Simulation summary

Ba2O6PtTi [Fm-3m, #225] was studied in PET-OMAD-S (machine-learned potential), where its polycrystalline longitudinal elastic wave velocity vl equals 6.072 km/s, its transverse acoustic velocity vT in polycrystalline form equals 3.369 km/s and its elastic-constant Debye temperature TD equals 479.1 K.
GeKMg3P4Rb [P2, #3] (under uniaxial strain of -1.2% in the [001] direction) was studied in r²SCAN, where its total energy per atom referenced to zero strain equals 0.349 meV atom⁻¹ and its applied uniaxial stress (σ > 0 for tension) equals -0.375 GPa.
Within HSE, CNNbW [Pm, #6] is found to have a calculated bandgap of 0.00 eV.
Within GGA-PBEsol, Mg4RbSr [F-43m, #216] is found to have a polycrystalline longitudinal elastic wave velocity vl of 4.008 km/s, a transverse acoustic velocity vT in polycrystalline form of 2.258 km/s and an elastic-constant Debye temperature TD of 234.1 K.